First-principles data

Ag4CuIn3 in P3m1, biaxially strained by -0.8% in the (11-20) plane | DFT (PBEsol) | N(E) within ~0.2 eV of EF 0.275 states/eV per atom | elastic strain energy 1.001 meV per atom | mean in-plane stress σ∥ (positive = tensile) -1.061 GPa
Ir4MnMo3 in Cmmm | r2SCAN meta-GGA (remark: doubtful) | N(E) within ~0.2 eV of EF 0.727 states/eV per atom | spin polarization P close to the Fermi level -2.44 % | largest single-site spin moment (m_max) 3.299 μ_B
Ag3Au3La2Sr in P-62m, cell parameters taken from SrLa2Cu3Ag3 | WC | N(E) within ~0.2 eV of EF 0.591 states/eV per atom
HgPb2Se3SnTe in Pm | SCAN | N(E) within ~0.2 eV of EF 0.120 states/eV per atom
PtRh5 in P-62m, cell parameters taken from Pd5Pt | rVV10 | N(E) within ~0.2 eV of EF 1.964 states/eV per atom
Ga7Ti in Fm-3m, biaxially strained by -1% in the (001) plane | HSEsol | N(E) within ~0.2 eV of EF 0.460 states/eV per atom | elastic strain energy 0.859 meV per atom | mean in-plane stress σ∥ (positive = tensile) -0.838 GPa
Cu3Pt in Pm-3m, biaxially strained by -1% in the (110) plane | vdW-DF | N(E) within ~0.2 eV of EF 0.392 states/eV per atom
C5Si2TaTi2 in P3m1 | HSE06 hybrid DFT | N(E) within ~0.2 eV of EF 0.285 states/eV per atom
GeSeU in I4/mmm, [001] axis strained by +1.5%, remaining dimensions unchanged | DFT (PBEsol) | N(E) within ~0.2 eV of EF 1.753 states/eV per atom | spin polarization P close to the Fermi level 76.21 % | largest single-site spin moment (m_max) 1.700 μ_B | elastic strain energy 1.708 meV per atom | uniaxial stress (+ tensile, − compressive) 1.812 GPa; vs expt.: unstrained GeSeU (UGeTe type, I4/mmm): ordered moment 0.3 μB (for U)
Bi2Se2Te in I4/mmm | rMS-RPBEl | N(E) within ~0.2 eV of EF 0.344 states/eV per atom
CoY in Cmcm, -3% [100] uniaxial strain | mBEEF | N(E) within ~0.2 eV of EF 0.865 states/eV per atom | mean magnitude of the group velocity on the Fermi surface 1.965 10⁵ m/s | elastic strain energy 2.967 meV per atom | uniaxial stress (+ tensile, − compressive) -1.623 GPa
L12 Co3Ti in Pm-3m, biaxially strained by +1.5% in the (110) plane | LDA+SOC | N(E) within ~0.2 eV of EF 1.485 states/eV per atom | largest single-site spin moment (m_max) 0.203 μ_B | largest magnitude of the atomic orbital moment μL 0.015 μ_B